Q: What does DLPNO-CCSD(T)/CBS//B3LYP-D4 plus ωB97M-V/SMD solvation give for the aqueous-phase reaction Si(CH2OH)(OH)2-OSiH3 + F⁻ breaking the Si-O bond (cluster model of a low-k film or silane monolayer) (1 M etchant, 3 more waters treated explicitly, associative channel) (remark: this method missed its lab check; the change with temperature is unreliable)?
A: The log10 of the pseudo-first-order Eyring rate constant per bond in s⁻¹ at 80 °C and 1 mol/L etchant is 2.6.

Q: What does LC-ωPBE-D3(BJ)/SMD//B3LYP-D4 give for the aqueous cleavage of the B-O bond of [BF3-OSiH3]⁻ (a cluster model of borosilicate glass) by acid hydrolysis with H3O⁺ (microsolvated by 3 additional H2O, c(etchant) = 1 mol/L, direct path without an adduct) (remark: this method missed its lab check; the change with temperature is unreliable)?
A: The log10 of the pseudo-first-order Eyring rate constant per bond in s⁻¹ at 80 °C and 1 mol/L etchant is -5.7 and the log10 of the pseudo-first-order Eyring rate constant per bond in s⁻¹ at 160 °C and 1 mol/L etchant is -3.6.

Q: What does PBE0-D3(BJ)/SMD//B3LYP-D4 give for Al-N bond breaking by HF(aq) in AlN modeled as an Al(OH)F(H2O)-NHAl(OH)2(H2O) cluster (plus 3 explicit H2O, etchant conc. 1 M, route beginning with attachment of the incoming group to the metal) (remark: this method missed its lab check; the change with temperature is unreliable; the metal has fewer neighbors than in many solids, so may react far more easily than its film; the metal may hold too few waters; ωB97M-V's barriers on metals are below measured ones; forms with a further bridge, which can be much lower, were left out)?
A: The log10 of the pseudo-first-order Eyring rate constant per bond in s⁻¹ at 80 °C and 1 mol/L etchant is 4.8.

Task: estimate the PBE0-D3(BJ)/SMD//B3LYP-D4 result for Si–H bond cleavage in Si(SiH3)3-H (Si cluster model) by H2O in aqueous solution (4 additional explicit water molecules, pure water, associative mechanism) (remark: this method missed its lab check; the change with temperature is unreliable).
Answer: decadic logarithm of the Eyring–Polanyi rate per bond in s⁻¹ at 80 °C in neat water -6.3 and decadic logarithm of the Eyring–Polanyi rate per bond in s⁻¹ at 160 °C in neat water -4.5

Q: What does r²SCAN-D4/SMD//B3LYP-D4 give for the aqueous reaction of H3PO4 with Hf(OH)3-NHHf(OH)3 (a model cluster for the oxidised surface of hafnium nitride) that breaks the Hf–N bond (plus 3 explicit H2O, etchant conc. 1 M, route beginning with attachment of the incoming group to the metal) (remark: this method missed its lab check; the change with temperature is unreliable; another path, with a much lower barrier, may be taken instead; rough, as its top isn't a saddle; the metal has fewer neighbors than in many solids, so may react far more easily than its film; the metal may hold too few waters; ωB97M-V's barriers on metals are below measured ones; forms with a further bridge, which can be much lower, were left out)?
A: The log10 of the pseudo-first-order Eyring rate constant per bond in s⁻¹ at 80 °C and 1 mol/L etchant is 4.3 and the log10 of the pseudo-first-order Eyring rate constant per bond in s⁻¹ at 160 °C and 1 mol/L etchant is 6.2.

Task: estimate the PBE0-D3(BJ)/SMD//B3LYP-D4 result for Si-N bond breaking in silicon nitride (modeled by the cluster Si(NH2)F2-NHSiH3) by an aqueous etchant of HF plus HCl (3 more waters included explicitly, 1 mol dm⁻³ etchant with its components already associated, proceeds associatively) (remark: this method missed its lab check; the change with temperature is unreliable; probably overstates the barrier, as another protonated group would leave first; ωB97M-V's Si-N barriers are far below those from measured etch rates).
Answer: log10(k_Eyring/s⁻¹) per bond at 80 °C with 1 mol/L pre-associated etchant 4.6

Task: estimate the LC-ωPBE-D3(BJ)/SMD//B3LYP-D4 result for Si-O bond cleavage in Si(OH)3-OH by HF in aqueous solution (1 M etchant, 6 more waters treated explicitly, associative channel) (remark: this method missed its lab check; the change with temperature is unreliable).
Answer: log10 of the pseudo-first-order Eyring rate constant per bond in s⁻¹ at 80 °C and 1 mol/L etchant 1.9

Q: What does PBE0-D3(BJ)/SMD//B3LYP-D4 give for the aqueous cleavage of the Si-O bond of Si(OH)F2-OH by H2F3⁻ (3 further explicit waters, etchant at 1 mol/L, associative path) (remark: this method missed its lab check; the change with temperature is unreliable)?
A: The log10 of the pseudo-first-order Eyring rate constant per bond in s⁻¹ at 80 °C and 1 mol/L etchant is 7.2.

Q: What does ωB97M-V/C-PCM//B3LYP-D4 give for H3O⁺-assisted cleavage of the Si–O bond by H3PO4 in water for the Si(OH)3-OSi(OH)3 cluster model of SiO2 (3 more waters included explicitly, 1 mol dm⁻³ etchant with its components already associated, proceeds associatively) (remark: this method missed its lab check; the change with temperature is unreliable)?
A: The log10(k_Eyring/s⁻¹) per bond at 80 °C with 1 mol/L pre-associated etchant is -0.7 and the log10(k_Eyring/s⁻¹) per bond at 160 °C with 1 mol/L pre-associated etchant is -0.5.

Task: estimate the ωB97M-V/C-PCM//B3LYP-D4 result for hydrolysis of the Ta–O bond in the Ta2O5 cluster model TaO(OH)2-OTaO(OH)2 by H2O in aqueous solution (hydrolysis in pure water, 2 additional explicit water molecules) (remark: this method missed its lab check; the change with temperature is unreliable; rough, as its top isn't a saddle; the metal has fewer neighbors than in many solids, so may react far more easily than its film; the metal may hold too few waters; ωB97M-V's barriers on metals are below measured ones; forms with a further bridge, which can be much lower, were left out).
Answer: decadic logarithm of the Eyring–Polanyi rate per bond in s⁻¹ at 80 °C in neat water 2.2 and decadic logarithm of the Eyring–Polanyi rate per bond in s⁻¹ at 160 °C in neat water 4.2

Q: What does ωB97M-V/C-PCM//B3LYP-D4 give for the aqueous cleavage of the B-O bond of B(OH)2-OSi(OH)3 (a cluster model of borosilicate glass) by F⁻ (4 further explicit waters, etchant at 1 mol/L, associative path) (remark: this method missed its lab check; the change with temperature is unreliable)?
A: The log10 of the pseudo-first-order Eyring rate constant per bond in s⁻¹ at 80 °C and 1 mol/L etchant is 3.7.

Task: estimate the ωB97M-V/C-PCM//B3LYP-D4 result for the aqueous cleavage of the Si-O bond of Si(NH2)3-OSiH3 (a cluster model of silicon oxynitride) by water (helped by NH3) (3 further explicit waters, etchant at 1 mol/L, associative path) (remark: this method missed its lab check; the change with temperature is unreliable; probably overstates the barrier, as another protonated group would leave first).
Answer: log10 of the pseudo-first-order Eyring rate constant per bond in s⁻¹ at 80 °C and 1 mol/L etchant -0.1

Q: What does ωB97M-V/C-PCM//B3LYP-D4 give for the breaking of the Si–N bond by two molecules of aqueous HF in a Si(NHSiH3)2(NH2)-NH2 cluster representing silicon nitride (3 more waters included explicitly, 1 mol dm⁻³ etchant with its components already associated, proceeds associatively) (remark: this method missed its lab check; the change with temperature is unreliable; ωB97M-V's Si-N barriers are far below those from measured etch rates)?
A: The log10(k_Eyring/s⁻¹) per bond at 80 °C with 1 mol/L pre-associated etchant is 7.5.

Task: estimate the ωB97M-V/C-PCM//B3LYP-D4 result for the aqueous reaction of HF with HfF3-NH2 (a model cluster for the oxidised surface of hafnium nitride) that breaks the Hf–N bond (plus 3 explicit H2O, etchant conc. 1 M, route beginning with attachment of the incoming group to the metal) (remark: this method missed its lab check; the change with temperature is unreliable; the metal has fewer neighbors than in many solids, so may react far more easily than its film; the metal may hold too few waters; ωB97M-V's barriers on metals are below measured ones).
Answer: log10 of the pseudo-first-order Eyring rate constant per bond in s⁻¹ at 80 °C and 1 mol/L etchant 6.4

Q: What does LC-ωPBE-D3(BJ)/SMD//B3LYP-D4 give for the aqueous cleavage of the Si-Ge bond of Si(OH)-Ge at a corner of a ten-atom cage cut from silicon and capped with H, as on a (111) face, with Si elsewhere (a cluster model of SiGe) by HF2⁻ (1 M etchant, 3 more waters treated explicitly, associative channel) (remark: this method missed its lab check; the change with temperature is unreliable; rough, as its top isn't a saddle; ωB97M-V's barriers for Ge and SiGe are far above those from measured etch rates)?
A: The log10 of the pseudo-first-order Eyring rate constant per bond in s⁻¹ at 80 °C and 1 mol/L etchant is -1.4.

Q: What does PBE0-D3(BJ)/SMD//B3LYP-D4 give for the reaction of the OH⁻ anion with In(NH2)2(NH3)–NHIn(NH2)2(NH3) (model compound for InN) that cleaves the In–N linkage in water (reactants plus 3 explicit H2O, etchant conc. 1 M, hydrolysis route) (remark: this method missed its lab check; the change with temperature is unreliable; the metal has fewer neighbors than in many solids, so may react far more easily than its film; the metal may hold too few waters; ωB97M-V's barriers on metals are below measured ones; forms with a further bridge, which can be much lower, were left out)?
A: The log10 of the pseudo-first-order Eyring rate constant per bond in s⁻¹ at 80 °C and 1 mol/L etchant is 6.6.